Simulation summary

SnMn₂CaO₆ (R3), point defect Ga_Sn, 1/4 substitution; PBEsol; calculated largest energy gap near the Fermi level 0.508 eV; calculated energy gap between occupied and unoccupied states 0.000 eV
Nb₂TaSc₃C₆ (C2/m); r²SCAN; unit-cell edge length a 5.541 Å; b lattice parameter 9.597 Å; unit-cell parameter c 5.615 Å
SnHf₂S₆ (P3̄1m), sheet, layer count 1; HSE06+D3; electron effective mass m* 0.36 m0
MoCo5 (P-62m), (10-10) surface, 3.8 Å film; HSEsol; mean density of states in a window of roughly ±0.2 eV centred on E_F 0.144 states/eV per atom; spin polarisation near the Fermi level -12.61 %; largest local magnetic moment (spin contribution) 2.357 Bohr magnetons
CoYbCsS₃ (Cmcm), point defect Va_S⁰ (next to 2 Co), relative to the pure elements, supercell of 36 atoms; SevenNet-l3i5 (machine-learned potential); formation energy 1.22 eV
Al8N4P2SbAs (Pm); r²SCAN; mean density of states in a window of roughly ±0.4 eV centred on E_F 0.158 states/eV per atom
TiZr4In (P2/m); HSE06; atomic volume 21.8 A^3/atom
potassium trifluoroargentate(II) (Pnma); r2SCAN+SOC (remark: doubtful: it includes the strain energy of another functional's geometry); enthalpy of formation -2.05 eV per atom